Computed values

Formula & System & Theory & Result \\
\hline
gaseous In(OH)(Me-amd)2 & name: bis(N,N'-dimethylacetamidinato)(hydroxo)indium & ωB97X-D3(BJ) & internuclear separation R(In–O) 2.007 Å; shortest In–N bond length (central atom to ligand) 2.184 Å; longest In–N distance from the central atom to a ligand 2.254 Å; smallest angle subtended at indium by two bonded nitrogen atoms 60 deg; maximum N–In–N valence angle 146 deg; smallest N–In–O bond angle 106 deg \\
first intermediate in the aqueous cleavage of the In-O bond of In(OH)2(H2O)-OIn(OH)2(H2O) (a cluster model of In2O3) by acetic acid & 3 further explicit waters, etchant at 1 mol/L, a path on which the metal first binds the new group; at this point: with the bond whole and a new group other than water on the metal & B3LYP-D4/C-PCM & In–O distance to the leaving group 2.197 Å \\
transition state 2 in the aqueous-phase scission of the In-O bond of InF$_{2}$(H$_{2}$O)-OIn(OH)$_{2}$(H$_{2}$O), a cluster model of In$_{2}$O$_{3}$, by intact-O-O H$_{2}$O$_{2}$ & 3 further explicit waters, etchant at 1 mol/L, a path on which the metal first binds the new group; at this point: H transfer & B3LYP-D4/C-PCM & In–O distance to the leaving group 2.162 Å; imag. freq. (abs. value) 385 cm-1 \\
the second intermediate in the aqueous cleavage of the In-O bond of In(OH)2(H2O)-OIn(OH)2(H2O) (a cluster model of In2O3) by HF with H3O⁺ & 3 further explicit waters, etchant at 1 mol/L, its parts already together, a path on which the metal first binds the new group; at this point: with the bond whole and a new group other than water on the metal & B3LYP-D4/C-PCM & In–O distance to the leaving group 2.437 Å; new In–F bond length 2.076 Å; angle between the newly bound group and the leaving group at the reaction center 172 deg \\